Simulation summary

GFN1-xTB (tight binding) run on B7NP6 in I-4m2, No. 119 finished: CBM effective mass = 0.45 m₀
r²SCAN+D3(BJ) run on neon (Ne) in Im-3m, No. 229, +1% (001) biaxial strain (remark: doubtful: two programs disagree under rVV10) finished: V/N = 18 Å³/atom
SevenNet-l3i5 (machine-learned potential) run on TaNb5Ir2 in P-4m2, No. 115 finished: V/N = 17 Å³/atom
HISS run on Cd2FeHgTe4 in Pmm2, No. 25, uniaxial strain ∥ [010]: +1.5% finished: calculated energy band gap = 1.8 eV
SevenNet-l3i5 (machine-learned potential) run on NbGaF3 in Pm-3m finished: highest zone-center phonon frequency of the computed cell = 341.5 cm⁻¹
PET-MAD-S 1.6 (machine-learned potential) run on YZn2Al in P6_3/mmc, No. 194, in the YPd2Al lattice finished: bulk elastic modulus = 69 GPa
DFT (r2SCAN) run on TiMnIrRu in P-43m, No. 215 finished: mass per unit volume = 11.52 g cm⁻³, mean nearest-neighbour distance = 2.636 Å, unit-cell edge length a = 6.113 Å
PET-MAD-S 1.6 (machine-learned potential) run on Pb2TeSe in P4mm, No. 99 finished: V/N = 32 Å³/atom
DFT-PBEsol run on stannic oxide (SnO2) in I-42d, No. 122 finished: bulk elastic modulus = 13 GPa [measured: SnO2 (rutile, P42/mnm): bulk modulus = 211.73 GPa (298 K, isothermal, Hill average from single-crystal constants, ultrasonic pulse)]
M06-SX run on YBiO2Se in Cmcm, No. 63 finished: calculated energy band gap = 2.5 eV
PET-OMat-S (machine-learned potential) run on Mn3NiAl4 in Fmmm, No. 69 finished: V/N = 13 Å³/atom
DFT (LDA) run on magnesium zirconium trioxide (MgZrO3) in P4mm, No. 99 (remark: doubtful: it includes the strain energy of another functional's geometry) finished: formation energy from the elements = -3.1 eV per atom
hybrid DFT (HSE06) run on NiMnSb2O8 in Cmmm finished: calculated energy band gap = 1.6 eV
DFT-PBEsol run on BaTeBr6 in C2/m, No. 12 finished: V/N = 36 Å³/atom
SevenNet-0 (machine-learned potential) run on ScHfPt4Si2 in Amm2, No. 38 (remark: without LO-TO splitting) finished: maximum zone-center phonon frequency (no LO-TO splitting) = 356 cm⁻¹
PBEsol+DMFT run on tetragonal BFO finished: largest screened d-shell local moment in the paramagnetic phase = 4.662 Bohr magnetons, largest unscreened (instantaneous) d-shell local moment = 4.694 Bohr magnetons
DFT (r2SCAN) run on Mo2RhNi in Pmmn, +0.75% biaxial strain in the (001) plane finished: maximum first-shell Rh–neighbour separation r_max = 2.794 Å, strain component in the direction normal to (001) = -0.592 %
DFT (r2SCAN) run on Ca2Mg2SiGe in P2_1/m, No. 11 finished: V/N = 23 Å³/atom
PET-OMat-S (machine-learned potential) run on ZrNb3MoN5 in Imm2 (remark: without LO-TO splitting) finished: maximum zone-center phonon frequency (no LO-TO splitting) = 594 cm⁻¹
DFT-PBEsol run on Ni7PtSn8 in P-3m1, No. 164, uniaxial strain ∥ [1-100]: -2.25% finished: average DOS within approximately ±0.4 eV of the Fermi level = 0.454 states/eV per atom, energy relative to the unstrained structure = 3.079 meV atom⁻¹, uniaxial tensile stress (negative in compression) = -2.594 GPa
DFT (r2SCAN) run on RuW3Ni2Ag2Al8 in Fmmm, No. 69, in the RuW3Ni2Cu2Al8 lattice finished: calculated energy band gap = 0.0 eV
DFT-PBEsol run on LiGe2P3 in Imm2, No. 44 finished: formation energy from the elements = -0.2 eV per atom
HLE17 run on C2I6Se in P2_1/m, No. 11, at 3 GPa finished: calculated energy band gap = 0.3 eV
DFT (r2SCAN) run on ZrNi2P2 in I4/mmm finished: unit-cell edge length a = 3.693 Å, c-axis length = 9.437 Å, mass per unit volume = 6.979 g cm⁻³, mean nearest-neighbour distance = 2.348 Å
DFT-PBEsol run on AgCu2Al in Pm, No. 6, uniaxial strain ∥ [010]: -1.2% finished: average DOS within approximately ±0.2 eV of the Fermi level = 0.278 states/eV per atom, uniaxial tensile stress (negative in compression) = -1.175 GPa
MACE-MPA-0 (machine-learned potential) run on TiCo5 in Cm finished: bulk elastic modulus = 181 GPa
DFT (r2SCAN) run on Y2FeAu in P4/mmm, No. 123, -1.5% (001) biaxial strain finished: spin polarisation of the electronic states near the Fermi level = -24.58 %
MACE-MPA-0 (machine-learned potential) run on VSi4C5 in R3m, No. 160 finished: bulk elastic modulus = 193 GPa
DFT (LDA) run on MgHg2S2Se in Cmc2_1, No. 36 finished: calculated energy band gap = 0.6 eV
SCAN run on Cs2GeClBr3 in Immm, -2% biaxial strain in the (001) plane finished: calculated smallest valence-to-conduction band gap at the same k-point = 1.361 eV
PET-MAD-S 1.6 (machine-learned potential) run on CaAgBi2 in P4/nmm, No. 129 finished: C44 = 14.31 GPa, Voigt-Reuss-Hill Poisson ratio ν_VRH = 0.334, polycrystalline longitudinal elastic wave velocity vl = 2.780 km s⁻¹, polycrystalline transverse sound velocity = 1.387 km s⁻¹, θD from elastic constants = 154.3 K
WC run on Pt5NiZn4 in P4/mmm, No. 123 (remark: doubtful) finished: spin polarisation of the electronic states near the Fermi level = -40.63 %